Within DFT (LDA), hexagonal ordered InTe0.5Se0.5 (P-6m2) (remark: doubtful: it includes the strain energy of another functional's geometry) is found to have a formation energy per atom of -0.35 eV/atom.